Relaxed structures from a DFT study of interstitial C at the Si core of the basal 90° Shockley partial in SiC (P63mc)

They can include metastable forms and reference structures, such as a clean host or a free molecule. Learned potentials proposed many of the starting structures, and made any amorphous part.

The defect in the dipole's cell (C449Si448, charge -1, net moment 1 μB), relaxed in r2SCAN:
897
Lattice="19.5304 -20.1947 -1.4829 17.7455 20.1947 1.5496 0 0 12.3107" pbc="T T T"
C 7.012 -2.98 -0.083
Si 5.334 -2.254 -0.099
C 19.104 -17.97 -0.013
Si 20.9 -17.346 -0.021
C 20.985 -15.451 -0.001
C 15.69 -15.425 0.005
Si 17.462 -14.802 0.006
Si 22.777 -14.827 0.002
C 17.501 -12.908 0.021
C 22.816 -12.922 0.025
Si 15.738 -12.277 0.023
Si 21.043 -12.286 0.025
Si 26.39 -12.315 0.047
C 10.43 -10.416 0.025
C 15.738 -10.396 0.036
C 21.054 -10.391 0.04
Si 13.965 -9.78 0.036
Si 19.275 -9.759 0.041
Si 24.622 -9.747 0.048
C 8.649 -7.952 0.003
Si 10.422 -7.358 0.037
Si 6.936 -4.853 -0.032
C 33.746 -2.815 0.022
C 28.178 -2.612 0.039
Si 31.976 -2.155 0.021
C 26.401 -10.4 0.053
C 13.943 -7.9 0.051
C 19.253 -7.862 0.056
C 24.619 -7.833 0.059
C 29.98 -7.839 0.066
Si 15.699 -7.258 0.058
Si 21.027 -7.228 0.058
Si 26.405 -7.181 0.062
C 10.414 -5.508 0.06
C 15.646 -5.375 0.078
C 20.972 -5.337 0.072
C 26.392 -5.27 0.074
C 31.822 -5.325 0.051
Si 12.141 -4.82 0.081
Si 17.395 -4.727 0.078
Si 22.746 -4.689 0.069
Si 28.186 -4.585 0.053
C 12.084 -2.934 0.127
C 17.277 -2.835 0.095
C 22.626 -2.796 0.076
Si 15.482 -2.219 0.111
Si 20.8 -2.185 0.082
Si 26.213 -2.085 0.098
C 15.25 -0.334 0.136
C 20.564 -0.302 0.083
Si 18.764 0.323 0.094
Si 24.021 0.365 0.141
Si 10.321 -2.408 0.154
Si 13.426 0.278 0.188
C 25.789 -0.235 0.29
C 9.896 -0.575 0.451
C 8.309 -0.559 1.102
Si 7.891 -2.392 1.442
C 2.932 -0.318 1.426
C 29.594 -0.188 1.443
Si 4.759 0.293 1.374
C 4.939 2.183 1.437
Si 6.778 2.767 1.442
Si 18.243 -17.334 1.528
C 23.658 -15.472 1.537
C 18.33 -15.441 1.541
Si 14.832 -14.779 1.546
Si 20.111 -14.812 1.542
Si 7.769 -7.351 1.537
C 7.781 -5.495 1.521
C 4.439 -2.875 1.453
Si 2.714 -2.214 1.461
C 34.876 -0.291 1.538
Si 36.68 0.333 1.531
Si 31.388 0.384 1.504
C 31.586 2.274 1.538
Si 33.357 2.879 1.542
Si 28.165 3.012 1.547
C 6.821 4.675 1.496
C 15.802 12.309 1.538
C 21.101 12.285 1.535
Si 17.585 12.932 1.533
Si 22.873 12.887 1.535
Si 12.245 12.97 1.542
C 17.647 14.824 1.517
C 22.91 14.764 1.514
Si 14.103 15.483 1.522
Si 19.436 15.452 1.508
C 19.557 17.349 1.48
Si 17.812 17.995 1.488
C 14.859 -12.894 1.56
C 20.153 -12.913 1.56
C 25.489 -12.946 1.579
Si 13.092 -12.274 1.56
Si 18.385 -12.282 1.562
Si 23.714 -12.294 1.57
C 13.09 -10.406 1.571
C 18.391 -10.393 1.577
C 23.727 -10.39 1.583
Si 11.315 -9.808 1.567
Si 16.616 -9.764 1.578
Si 21.944 -9.754 1.582
Si 27.294 -9.749 1.595
C 11.304 -7.945 1.576
C 16.59 -7.874 1.594
C 21.929 -7.852 1.596
C 27.3 -7.825 1.601
Si 13.056 -7.298 1.591
Si 18.355 -7.241 1.597
Si 23.708 -7.21 1.598
Si 29.083 -7.172 1.599
C 13.021 -5.424 1.616
C 18.297 -5.354 1.614
C 23.664 -5.316 1.61
C 29.096 -5.24 1.596
Si 9.544 -4.918 1.601
Si 14.755 -4.752 1.622
Si 20.058 -4.711 1.613
Si 25.446 -4.655 1.611
Si 30.925 -4.66 1.584
C 19.934 -2.819 1.623
C 25.336 -2.766 1.629
C 30.998 -2.76 1.565
Si 18.127 -2.2 1.632
Si 23.473 -2.158 1.625
Si 34.669 -2.186 1.555
Si 29.198 -2.047 1.551
C 17.909 -0.315 1.638
C 23.147 -0.283 1.643
Si 21.379 0.337 1.63
C 10.509 2.084 1.646
C 15.933 2.202 1.635
C 21.234 2.233 1.613
C 26.424 2.389 1.602
Si 12.303 2.768 1.641
Si 17.696 2.838 1.618
Si 22.975 2.881 1.604
C 12.236 4.671 1.6
C 17.612 4.727 1.595
C 22.914 4.767 1.586
C 28.177 4.866 1.554
Si 8.627 5.287 1.561
Si 14.021 5.331 1.596
Si 19.377 5.366 1.587
Si 24.66 5.434 1.575
Si 29.947 5.447 1.556
C 8.637 7.217 1.556
C 13.993 7.238 1.575
C 19.338 7.26 1.571
C 24.641 7.305 1.568
C 29.955 7.319 1.569
Si 12.206 7.862 1.569
Si 17.559 7.88 1.571
Si 22.868 7.896 1.568
Si 28.18 7.918 1.568
C 12.21 9.773 1.554
C 17.551 9.771 1.555
C 22.857 9.769 1.557
Si 10.433 10.433 1.55
Si 15.777 10.407 1.553
Si 21.089 10.398 1.552
Si 26.399 10.379 1.562
C 9.559 -3.088 1.665
C 14.653 -2.859 1.65
Si 12.869 -2.261 1.675
Si 16.102 0.309 1.663
C 12.576 -0.378 1.756
Si 26.576 0.531 1.81
Si 10.705 0.185 1.889
Si 7.492 0.206 2.75
C 5.621 -0.36 2.883
Si 6.936 -4.853 3.046
C 7.013 -2.98 2.995
Si 5.334 -2.254 2.979
Si 2.072 0.321 2.975
Si 28.75 0.544 2.96
C 7.685 2.104 2.97
C 2.241 2.213 2.995
Si 4.055 2.826 2.985
Si 5.931 5.333 3.037
Si 22.072 15.422 3.044
C 16.898 17.363 3.034
C 19.103 -17.97 3.064
Si 20.9 -17.346 3.057
C 20.985 -15.451 3.077
C 15.692 -15.423 3.082
Si 17.464 -14.801 3.083
Si 22.777 -14.826 3.08
C 17.502 -12.907 3.098
C 22.816 -12.921 3.103
Si 15.739 -12.274 3.1
Si 21.043 -12.286 3.103
Si 26.39 -12.314 3.125
C 10.43 -10.415 3.103
C 15.739 -10.395 3.114
C 21.054 -10.391 3.118
C 26.401 -10.398 3.131
Si 13.965 -9.779 3.113
Si 19.274 -9.759 3.119
Si 24.621 -9.746 3.126
C 8.649 -7.951 3.082
C 13.943 -7.9 3.129
C 19.252 -7.863 3.134
C 24.617 -7.832 3.136
C 29.976 -7.827 3.138
Si 10.422 -7.358 3.115
Si 15.699 -7.258 3.136
Si 21.024 -7.229 3.137
Si 26.402 -7.178 3.14
C 10.414 -5.508 3.138
C 26.384 -5.262 3.148
C 31.814 -5.316 3.124
Si 28.176 -4.57 3.13
C 33.732 -2.809 3.097
C 28.156 -2.592 3.114
Si 31.955 -2.149 3.097
C 32.205 -0.259 3.062
Si 34.017 0.349 3.072
C 34.205 2.239 3.079
C 23.848 2.266 3.145
C 29.004 2.394 3.074
Si 9.544 2.692 3.138
Si 20.345 2.854 3.149
Si 30.762 2.938 3.078
Si 25.558 2.976 3.124
C 9.528 4.625 3.118
C 14.934 4.709 3.14
C 20.269 4.742 3.129
C 25.539 4.838 3.115
C 30.812 4.815 3.093
Si 11.321 5.296 3.13
Si 16.709 5.353 3.132
Si 22.025 5.387 3.121
Si 27.3 5.463 3.098
C 11.312 7.218 3.11
C 16.672 7.252 3.113
C 21.993 7.273 3.108
C 27.294 7.326 3.105
Si 9.531 7.864 3.096
Si 14.885 7.872 3.111
Si 20.218 7.885 3.108
Si 25.52 7.914 3.105
C 9.539 9.783 3.088
C 14.884 9.771 3.095
C 20.207 9.77 3.094
C 25.512 9.776 3.101
Si 13.107 10.415 3.092
Si 18.439 10.405 3.091
Si 23.739 10.387 3.094
C 13.131 12.325 3.082
C 18.459 12.3 3.075
C 23.741 12.26 3.078
Si 14.922 12.944 3.076
Si 20.235 12.919 3.071
C 14.98 14.84 3.063
C 20.291 14.808 3.051
Si 16.78 15.466 3.054
C 15.647 -5.374 3.157
C 20.968 -5.339 3.151
Si 12.141 -4.819 3.159
Si 17.396 -4.726 3.157
Si 22.739 -4.693 3.152
C 12.085 -2.934 3.204
C 17.279 -2.833 3.175
C 22.609 -2.801 3.165
Si 10.322 -2.408 3.232
Si 15.484 -2.218 3.19
Si 20.786 -2.184 3.166
Si 26.187 -2.083 3.162
C 15.253 -0.333 3.216
C 20.537 -0.302 3.17
C 25.693 -0.249 3.204
Si 18.75 0.323 3.177
Si 23.954 0.366 3.18
C 13.243 2.17 3.192
C 18.593 2.217 3.16
Si 15.017 2.818 3.172
Si 13.427 0.278 3.267
C 9.897 -0.575 3.529
C 8.31 -0.559 4.179
C 4.439 -2.876 4.53
Si 7.891 -2.392 4.52
Si 2.714 -2.214 4.538
C 2.932 -0.318 4.503
Si 4.759 0.293 4.451
C 4.939 2.183 4.514
Si 6.778 2.767 4.519
C 18.008 19.892 4.547
Si 18.244 -17.333 4.606
C 23.658 -15.472 4.615
C 18.33 -15.44 4.62
Si 14.84 -14.77 4.624
Si 20.111 -14.812 4.62
C 14.863 -12.888 4.637
C 20.153 -12.912 4.638
Si 13.094 -12.272 4.638
Si 18.385 -12.282 4.64
Si 23.714 -12.293 4.647
C 13.09 -10.405 4.649
Si 11.315 -9.808 4.645
Si 7.769 -7.351 4.615
C 7.781 -5.495 4.599
C 30.987 -2.75 4.642
Si 34.666 -2.185 4.63
Si 29.181 -2.038 4.645
C 34.875 -0.291 4.607
C 29.547 -0.169 4.564
Si 36.679 0.333 4.604
Si 31.375 0.394 4.598
C 31.589 2.28 4.615
Si 33.36 2.881 4.619
Si 28.175 3.012 4.622
C 6.82 4.675 4.574
C 28.177 4.866 4.633
Si 8.627 5.287 4.639
Si 24.656 5.443 4.647
Si 29.949 5.449 4.635
C 8.637 7.217 4.634
C 24.639 7.311 4.643
C 29.955 7.321 4.646
Si 12.205 7.864 4.647
Si 17.559 7.88 4.649
Si 22.867 7.899 4.645
Si 28.181 7.92 4.645
C 12.208 9.776 4.632
C 17.551 9.771 4.633
C 22.856 9.77 4.635
Si 10.431 10.438 4.626
Si 15.778 10.408 4.631
Si 21.089 10.399 4.63
Si 26.399 10.379 4.641
C 15.803 12.309 4.616
C 21.101 12.285 4.613
Si 17.586 12.932 4.611
Si 22.873 12.887 4.613
Si 12.243 12.976 4.617
C 17.647 14.825 4.594
C 22.91 14.764 4.591
Si 14.098 15.487 4.598
Si 19.436 15.452 4.586
C 19.557 17.35 4.558
Si 17.812 17.996 4.566
C 25.489 -12.946 4.656
C 18.391 -10.393 4.655
C 23.727 -10.389 4.661
Si 16.616 -9.764 4.657
Si 21.944 -9.753 4.66
Si 27.293 -9.745 4.673
C 11.304 -7.945 4.654
C 16.591 -7.874 4.672
C 21.929 -7.85 4.673
C 27.298 -7.818 4.679
Si 13.056 -7.298 4.669
Si 18.356 -7.24 4.676
Si 23.709 -7.207 4.677
Si 29.081 -7.167 4.675
C 13.021 -5.424 4.694
C 18.298 -5.353 4.693
C 23.664 -5.312 4.69
C 29.092 -5.233 4.67
Si 9.544 -4.918 4.678
Si 14.755 -4.752 4.7
Si 20.059 -4.71 4.695
Si 30.92 -4.653 4.66
Si 25.445 -4.647 4.691
C 9.559 -3.088 4.742
C 14.653 -2.859 4.728
C 19.935 -2.817 4.71
C 25.335 -2.76 4.701
Si 18.127 -2.199 4.716
Si 23.472 -2.152 4.705
C 17.911 -0.314 4.727
C 23.137 -0.277 4.714
Si 16.102 0.309 4.746
Si 21.373 0.339 4.709
Si 26.502 0.521 4.653
C 10.509 2.084 4.724
C 15.933 2.202 4.715
C 21.23 2.235 4.689
C 26.428 2.385 4.653
Si 12.303 2.768 4.72
Si 17.696 2.838 4.7
Si 22.969 2.885 4.678
C 12.236 4.671 4.678
C 17.612 4.727 4.675
C 22.913 4.77 4.66
Si 14.02 5.331 4.674
Si 19.377 5.367 4.667
C 13.992 7.239 4.653
C 19.339 7.26 4.65
Si 12.869 -2.261 4.753
C 12.576 -0.378 4.834
Si 10.705 0.185 4.967
Si 7.492 0.207 5.828
C 5.62 -0.36 5.96
C 7.685 2.104 6.048
C 19.105 -17.97 6.141
Si 20.901 -17.345 6.134
Si 6.936 -4.853 6.123
C 7.013 -2.98 6.072
Si 5.334 -2.254 6.057
C 32.232 -0.26 6.132
C 25.709 -0.242 6.135
Si 2.072 0.321 6.051
Si 34.029 0.348 6.145
C 2.241 2.213 6.072
Si 4.055 2.826 6.062
Si 5.93 5.333 6.115
Si 20.235 12.919 6.149
C 14.979 14.841 6.137
C 20.291 14.808 6.128
Si 22.072 15.422 6.122
Si 16.779 15.466 6.13
C 16.896 17.364 6.109
C 20.985 -15.451 6.155
C 15.694 -15.422 6.161
Si 17.465 -14.8 6.162
Si 22.777 -14.826 6.158
C 17.503 -12.906 6.177
C 22.816 -12.921 6.181
Si 15.739 -12.275 6.18
Si 21.044 -12.284 6.181
Si 26.39 -12.313 6.202
C 10.43 -10.416 6.181
C 15.739 -10.395 6.193
C 21.055 -10.389 6.197
C 26.401 -10.398 6.208
Si 13.965 -9.779 6.192
Si 19.276 -9.757 6.197
Si 24.622 -9.744 6.204
C 8.65 -7.952 6.159
C 13.943 -7.9 6.206
C 19.254 -7.861 6.212
C 24.619 -7.828 6.214
C 29.978 -7.832 6.21
Si 10.422 -7.358 6.192
Si 15.699 -7.258 6.214
Si 21.028 -7.225 6.215
Si 26.403 -7.169 6.221
C 10.414 -5.508 6.216
C 15.647 -5.374 6.235
C 20.975 -5.334 6.23
C 31.817 -5.319 6.196
C 26.386 -5.248 6.23
Si 12.141 -4.82 6.237
Si 17.396 -4.726 6.236
Si 22.748 -4.683 6.237
Si 28.182 -4.569 6.213
C 33.737 -2.811 6.172
C 28.165 -2.594 6.198
Si 26.212 -2.066 6.231
Si 31.962 -2.149 6.174
Si 23.982 0.379 6.234
Si 28.856 0.589 6.151
C 18.599 2.217 6.241
C 34.206 2.24 6.157
C 23.85 2.276 6.212
C 29.045 2.439 6.153
Si 9.544 2.692 6.216
Si 20.352 2.853 6.231
Si 25.553 2.999 6.179
Si 30.788 2.962 6.159
C 9.528 4.625 6.195
C 14.934 4.71 6.218
C 20.273 4.741 6.209
C 30.825 4.833 6.172
C 25.539 4.852 6.177
Si 11.32 5.296 6.207
Si 16.709 5.354 6.211
Si 22.029 5.386 6.201
Si 27.302 5.466 6.176
C 11.311 7.219 6.187
C 16.671 7.252 6.191
C 21.995 7.272 6.187
C 27.297 7.328 6.183
Si 9.531 7.865 6.173
Si 14.885 7.873 6.189
Si 20.22 7.885 6.187
Si 25.52 7.91 6.184
C 9.538 9.786 6.163
C 14.884 9.771 6.172
C 20.208 9.769 6.172
C 25.512 9.773 6.18
Si 13.106 10.416 6.168
Si 18.439 10.404 6.169
Si 23.739 10.386 6.172
C 13.13 12.327 6.156
C 18.459 12.3 6.152
C 23.741 12.26 6.156
Si 14.921 12.945 6.152
C 12.084 -2.934 6.282
C 17.278 -2.834 6.254
C 22.629 -2.789 6.256
Si 10.321 -2.408 6.309
Si 15.483 -2.219 6.269
Si 20.8 -2.182 6.251
C 15.251 -0.334 6.295
C 20.565 -0.299 6.265
Si 13.426 0.278 6.346
Si 18.764 0.324 6.265
C 13.243 2.17 6.27
Si 15.018 2.818 6.251
C 9.897 -0.575 6.606
C 8.309 -0.559 7.257
Si 26.806 0.628 7.269
Si 4.758 0.293 7.528
C 4.438 -2.876 7.608
Si 7.891 -2.392 7.598
Si 2.714 -2.214 7.615
C 2.931 -0.318 7.58
C 4.938 2.183 7.592
Si 6.778 2.767 7.597
C 19.556 17.349 7.634
Si 17.811 17.996 7.642
C 18.007 19.892 7.621
Si 18.247 -17.333 7.684
C 23.658 -15.471 7.692
C 18.332 -15.441 7.698
Si 14.831 -14.782 7.702
Si 20.112 -14.811 7.698
C 14.858 -12.896 7.715
C 20.154 -12.912 7.716
C 25.49 -12.946 7.734
Si 13.093 -12.272 7.716
Si 18.385 -12.281 7.718
Si 23.714 -12.293 7.725
C 13.09 -10.405 7.727
C 18.391 -10.392 7.733
C 23.728 -10.389 7.738
Si 11.315 -9.808 7.723
Si 16.616 -9.764 7.735
Si 21.947 -9.749 7.738
Si 27.293 -9.746 7.749
C 11.304 -7.945 7.732
Si 7.768 -7.352 7.692
Si 13.056 -7.299 7.747
Si 29.086 -7.176 7.748
C 7.781 -5.495 7.677
C 29.105 -5.256 7.742
Si 30.929 -4.662 7.737
C 31.009 -2.766 7.717
Si 34.671 -2.186 7.706
Si 29.203 -2.051 7.738
C 34.884 -0.292 7.683
C 29.675 -0.191 7.656
Si 36.683 0.333 7.681
Si 31.432 0.386 7.682
C 31.595 2.28 7.698
C 26.435 2.405 7.673
Si 33.363 2.883 7.702
Si 28.179 3.027 7.699
C 6.82 4.675 7.652
C 22.92 4.768 7.739
C 28.185 4.876 7.714
Si 8.627 5.287 7.716
Si 19.379 5.366 7.746
Si 24.669 5.424 7.734
Si 29.953 5.453 7.714
C 8.637 7.218 7.711
C 13.992 7.238 7.73
C 19.339 7.26 7.728
C 24.645 7.298 7.726
C 29.957 7.323 7.725
Si 12.205 7.864 7.724
Si 17.559 7.88 7.727
Si 22.871 7.893 7.724
Si 28.181 7.919 7.724
C 12.209 9.775 7.708
C 17.552 9.771 7.711
C 22.858 9.766 7.713
Si 10.432 10.437 7.701
Si 15.777 10.408 7.708
Si 21.091 10.397 7.708
Si 26.399 10.379 7.718
C 15.802 12.309 7.692
C 21.102 12.284 7.691
Si 17.586 12.932 7.688
Si 22.873 12.887 7.691
Si 12.244 12.975 7.691
C 17.647 14.825 7.671
C 22.91 14.764 7.669
Si 14.099 15.486 7.673
Si 19.436 15.452 7.663
C 16.591 -7.874 7.75
C 21.935 -7.844 7.751
C 27.3 -7.822 7.754
Si 18.356 -7.24 7.754
Si 23.718 -7.197 7.756
C 13.021 -5.425 7.771
C 18.299 -5.353 7.77
C 23.683 -5.296 7.769
Si 9.544 -4.918 7.756
Si 14.754 -4.752 7.778
Si 20.06 -4.71 7.772
Si 25.47 -4.611 7.785
C 9.558 -3.088 7.82
C 14.651 -2.86 7.806
C 19.937 -2.818 7.787
C 25.389 -2.695 7.801
Si 12.868 -2.261 7.83
Si 18.129 -2.2 7.793
Si 23.52 -2.136 7.797
C 17.915 -0.316 7.805
C 23.244 -0.26 7.814
Si 16.104 0.309 7.824
Si 21.431 0.343 7.801
C 10.509 2.084 7.802
C 15.935 2.202 7.793
C 21.247 2.234 7.769
Si 12.303 2.769 7.797
Si 17.699 2.838 7.778
Si 22.986 2.884 7.76
C 12.236 4.671 7.755
C 17.613 4.727 7.753
Si 14.02 5.331 7.751
C 12.575 -0.378 7.912
Si 10.704 0.185 8.045
C 27.169 -0.189 8.789
Si 7.491 0.207 8.905
C 5.62 -0.36 9.038
C 7.012 -2.98 9.15
Si 5.334 -2.254 9.134
Si 2.072 0.321 9.13
C 7.685 2.104 9.125
Si 4.056 2.826 9.14
C 19.106 -17.97 9.22
Si 20.902 -17.345 9.213
C 20.986 -15.451 9.232
C 15.691 -15.425 9.238
Si 17.463 -14.802 9.239
Si 22.777 -14.826 9.235
C 8.65 -7.952 9.237
Si 6.936 -4.853 9.201
Si 31.976 -2.156 9.249
C 32.266 -0.268 9.218
Si 34.047 0.345 9.228
Si 28.837 0.466 9.174
C 2.242 2.213 9.15
C 34.212 2.239 9.236
C 28.989 2.357 9.238
Si 30.752 2.927 9.238
C 30.81 4.809 9.249
Si 5.931 5.333 9.192
C 9.539 9.785 9.24
C 14.884 9.771 9.249
C 20.209 9.768 9.249
Si 13.106 10.416 9.245
Si 18.439 10.404 9.246
Si 23.74 10.385 9.25
C 13.13 12.326 9.232
C 18.459 12.3 9.23
C 23.741 12.259 9.234
Si 14.921 12.944 9.229
Si 20.236 12.918 9.226
C 14.979 14.839 9.213
C 20.291 14.807 9.206
Si 22.071 15.422 9.2
Si 16.779 15.465 9.207
C 16.899 17.363 9.186
C 17.501 -12.908 9.254
C 22.817 -12.921 9.258
Si 15.737 -12.277 9.256
Si 21.044 -12.284 9.258
Si 26.39 -12.314 9.28
C 10.431 -10.416 9.258
C 15.738 -10.397 9.269
C 21.055 -10.389 9.273
C 26.401 -10.399 9.285
Si 13.965 -9.78 9.269
Si 19.276 -9.757 9.275
Si 24.622 -9.745 9.281
C 13.943 -7.9 9.284
C 19.255 -7.861 9.289
C 24.621 -7.831 9.291
C 29.978 -7.834 9.292
Si 10.422 -7.358 9.27
Si 15.699 -7.258 9.291
Si 21.029 -7.225 9.293
Si 26.406 -7.174 9.295
C 10.414 -5.508 9.293
C 15.646 -5.375 9.312
C 20.976 -5.334 9.306
C 26.402 -5.263 9.308
C 31.82 -5.325 9.277
Si 12.14 -4.82 9.314
Si 17.395 -4.727 9.312
Si 22.751 -4.682 9.31
Si 28.217 -4.611 9.302
C 17.277 -2.835 9.33
C 22.635 -2.79 9.322
C 33.747 -2.816 9.251
C 28.251 -2.713 9.301
Si 15.482 -2.219 9.345
Si 20.808 -2.184 9.323
Si 26.371 -1.991 9.307
C 20.58 -0.301 9.332
Si 18.773 0.323 9.336
C 13.243 2.17 9.347
C 18.604 2.217 9.317
C 23.863 2.28 9.297
Si 9.544 2.692 9.293
Si 15.018 2.818 9.327
Si 20.359 2.851 9.307
Si 25.594 2.914 9.269
C 9.528 4.625 9.273
C 14.934 4.71 9.295
C 20.275 4.74 9.286
C 25.559 4.803 9.264
Si 11.32 5.296 9.285
Si 16.709 5.354 9.288
Si 22.033 5.382 9.279
Si 27.304 5.461 9.256
C 11.311 7.218 9.265
C 16.671 7.252 9.268
C 21.996 7.269 9.265
C 27.296 7.326 9.261
Si 9.531 7.865 9.251
Si 14.885 7.872 9.266
Si 20.221 7.884 9.264
Si 25.522 7.91 9.262
C 25.513 9.773 9.257
C 12.084 -2.934 9.36
Si 10.321 -2.408 9.387
C 15.25 -0.334 9.371
Si 13.425 0.278 9.422
Si 24.123 0.401 9.353
C 25.881 -0.197 9.649
C 9.896 -0.575 9.684
C 8.309 -0.559 10.335
Si 4.758 0.293 10.607
C 4.438 -2.876 10.686
Si 7.891 -2.392 10.675
Si 2.714 -2.214 10.694
C 2.931 -0.318 10.659
C 29.666 -0.22 10.696
Si 31.429 0.374 10.747
C 4.938 2.183 10.67
Si 6.778 2.767 10.674
C 6.821 4.675 10.729
C 17.647 14.824 10.748
C 22.91 14.764 10.747
Si 19.436 15.452 10.74
C 19.557 17.349 10.712
Si 17.812 17.995 10.72
C 18.008 19.892 10.701
Si 18.244 -17.334 10.761
C 23.658 -15.471 10.77
C 18.33 -15.441 10.775
Si 14.833 -14.779 10.779
Si 20.111 -14.812 10.775
C 14.859 -12.894 10.793
C 20.153 -12.912 10.793
C 25.49 -12.946 10.812
Si 13.092 -12.274 10.793
Si 18.385 -12.282 10.795
Si 23.714 -12.294 10.802
C 13.09 -10.406 10.805
C 18.391 -10.393 10.81
C 23.728 -10.39 10.816
Si 11.315 -9.808 10.8
Si 16.616 -9.765 10.812
Si 21.946 -9.752 10.815
Si 27.294 -9.749 10.828
C 11.304 -7.946 10.809
C 16.591 -7.875 10.827
C 21.932 -7.85 10.829
C 27.301 -7.826 10.833
Si 7.768 -7.351 10.77
Si 13.056 -7.299 10.825
Si 18.356 -7.241 10.831
Si 23.713 -7.204 10.831
Si 29.089 -7.185 10.838
C 7.781 -5.495 10.754
C 13.02 -5.425 10.849
C 18.298 -5.354 10.847
C 23.675 -5.31 10.842
C 29.113 -5.273 10.841
Si 9.544 -4.918 10.834
Si 20.06 -4.711 10.847
Si 30.936 -4.673 10.82
Si 25.465 -4.636 10.849
C 31.028 -2.777 10.806
Si 34.673 -2.187 10.786
Si 29.237 -2.087 10.792
C 34.889 -0.293 10.77
Si 36.686 0.332 10.763
C 21.251 2.231 10.846
C 31.588 2.27 10.772
Si 22.992 2.879 10.836
Si 33.359 2.879 10.775
Si 28.17 3.012 10.784
C 12.236 4.671 10.833
C 17.613 4.727 10.829
C 22.922 4.764 10.82
C 28.182 4.867 10.788
Si 8.627 5.287 10.794
Si 14.02 5.331 10.829
Si 19.379 5.366 10.821
Si 24.671 5.417 10.802
Si 29.948 5.447 10.79
C 8.637 7.218 10.789
C 13.993 7.238 10.808
C 19.339 7.259 10.805
C 24.646 7.294 10.798
C 29.956 7.319 10.802
Si 12.205 7.863 10.802
Si 17.559 7.88 10.804
Si 22.872 7.891 10.8
Si 28.181 7.918 10.801
C 12.209 9.774 10.786
C 17.552 9.771 10.788
C 22.859 9.765 10.79
Si 10.432 10.435 10.78
Si 15.777 10.407 10.785
Si 21.091 10.396 10.786
Si 26.399 10.378 10.796
C 15.802 12.309 10.77
C 21.101 12.283 10.768
Si 17.585 12.932 10.766
Si 22.873 12.886 10.768
Si 12.244 12.971 10.771
Si 14.103 15.483 10.752
Si 14.754 -4.752 10.855
C 9.558 -3.088 10.898
C 14.651 -2.86 10.883
C 19.936 -2.82 10.857
C 25.389 -2.758 10.857
Si 12.868 -2.261 10.907
Si 18.129 -2.201 10.866
Si 23.532 -2.153 10.853
C 17.914 -0.316 10.873
C 23.248 -0.271 10.874
Si 16.104 0.308 10.897
Si 21.438 0.337 10.864
C 10.509 2.084 10.879
C 15.935 2.202 10.869
C 26.438 2.388 10.851
Si 12.302 2.769 10.874
Si 17.699 2.837 10.852
C 12.574 -0.378 10.989
Si 10.704 0.185 11.122
Si 26.601 0.549 11.173
Si 7.492 0.207 11.983
C 5.62 -0.36 12.116
Si 2.072 0.321 12.209
Si 28.819 0.536 12.157
C 7.685 2.104 12.203
C 2.242 2.213 12.229
Si 4.056 2.826 12.218
C 32.245 -0.267 12.296
Si 34.036 0.346 12.306
C 34.207 2.238 12.313
C 29.013 2.394 12.311
Si 30.767 2.939 12.314
C 30.814 4.816 12.326
Si 5.931 5.333 12.27
Si 27.302 5.462 12.331
C 11.312 7.218 12.343
C 16.671 7.252 12.346
C 21.995 7.271 12.342
C 27.296 7.325 12.338
Si 9.532 7.864 12.329
Si 14.885 7.872 12.344
Si 20.22 7.884 12.341
Si 25.521 7.908 12.337
C 9.54 9.784 12.32
C 14.884 9.771 12.327
C 20.208 9.769 12.327
C 25.512 9.771 12.334
Si 13.106 10.415 12.324
Si 18.439 10.404 12.324
Si 23.739 10.385 12.327
C 13.13 12.325 12.313
C 18.459 12.3 12.307
C 23.741 12.259 12.311
Si 14.921 12.944 12.308
Si 20.235 12.918 12.304
C 14.98 14.838 12.294
C 20.291 14.808 12.284
Si 22.071 15.422 12.277
Si 16.78 15.465 12.286
C 16.901 17.362 12.265
C 13.243 2.17 12.424
C 18.6 2.217 12.392
C 23.859 2.264 12.387
Si 9.544 2.692 12.371
Si 15.017 2.818 12.404
Si 20.354 2.852 12.38
Si 25.565 2.973 12.375
C 9.528 4.625 12.351
C 14.934 4.71 12.372
C 20.274 4.74 12.362
C 25.543 4.835 12.352
Si 11.32 5.296 12.363
Si 16.709 5.353 12.364
Si 22.03 5.384 12.354
C 18.008 19.891 13.782
